Simulation summary

Q: What does hybrid DFT (HSE06) give for a Co interstitial defect in Si (minimum-energy configuration at every charge state) (remark: the spin is unsure)?
A: The ε(+1/0) − E_VBM at ΔV/V = +1.5% (hydrostatic) is 1.090 eV.